| Crystal | Space group | Case | Method | Remark | Result | lab value |
|---|---|---|---|---|---|---|
| tetragonal BaAg2Ge2 | No. 139 | - | HSE06 hybrid DFT | doubtful: it includes the strain energy of another functional's geometry | formation enthalpy -0.34 eV/atom | - |
| beta-AgI | P63mc | - | HSE06@PBE | - | theoretical bandgap energy 2.45 eV | band gap 2.8 eV (wurtzite, 300 K) |
| tetragonal ScRhCoSi2 | No. 119 | - | HSE06 hybrid DFT | - | theoretical bandgap energy 0.00 eV | - |
| monoclinic C3N2H4I | No. 12 | ultrathin sheet, 1 layer thick | MS1 | - | electron affinity (EA) 2.76 eV | - |
| trigonal Rh7Ni2 | No. 162 | substitutional platinum on the nickel site, 1 out of 6 | r2SCAN meta-GGA | - | unit-cell parameter a 4.614 angstrom; cell length c 6.520 angstrom; average distance from the dopant site to its 12 nearest neighbors 2.684 angstrom; ΔV/V (per-atom volumes) 1.120 % | - |
| AlBiS2 | R-3m | (11-20) surface, 5.2 Å film | HSE06 hybrid DFT | - | theoretical bandgap energy 0.15 eV | - |
| monoclinic SrYAgSe3 | No. 11 | (100)-oriented surface, 8.0 Å thick film | HSEsol | - | valence band maximum below the vacuum level 6.04 eV | - |
| hexagonal VFeSb | No. 194 | (11-20)-oriented surface, 8.7 Å thick film | HSE12s | doubtful: it includes the strain energy of another functional's geometry | surface energy σ -0.08 J m⁻² | - |
| monoclinic HgIn2PbCl4 | No. 12 | (010)-oriented surface, 8.7 Å thick film | PET-OMat-S (machine-learned potential) | - | surface energy σ 0.12 J m⁻² | - |
| tetragonal CoCuIn2 | No. 123 | neutral vacancy on the cobalt sublattice, 32-atom host supercell, chemical potentials taken from the elemental phases | PET-OMat-S (machine-learned potential) | doubtful: it relaxed to a cell whose proportions differ from the given one's by over 8% | E_form -0.54 eV | - |
| 4H(a)-tantalum(IV) selenide | - | substitutional oxygen on the selenium site (site 3 of 4), 12.5% O-doped | DFT-LDA | - | DOS within ~0.4 eV of E_F 0.656 states/eV per atom | - |
| trigonal CuBi4Te7 | No. 164 | substitutional germanium on the bismuth site (site 2 of 2), 1 out of 12 | r2SCAN+rVV10+SOC | doubtful: it includes the strain energy of another functional's geometry | substitutional energy 0.56 eV | - |
| SrCa3Sn4O12 | Pm | - | HSE06 hybrid DFT | - | theoretical maximum bandgap in the neighbourhood of the Fermi energy 3.976 eV; theoretical E_gap (HOMO-LUMO) 3.976 eV | - |
| rhombohedral Ti5C4N | No. 166 | substitutional chlorine on the carbon site (site 2 of 2), 1 out of 16 | GGA-PBEsol | - | DOS within ~0.4 eV of E_F 0.275 states/eV per atom | - |
| cubic Be3HgS4 | No. 215 | - | GGA-PBEsol | - | volume 16.8 Å3/atom | - |
| K4ZnP2 | R-3m | - | PET-MAD-S 1.6 (machine-learned potential) | - | formation enthalpy -0.54 eV/atom | - |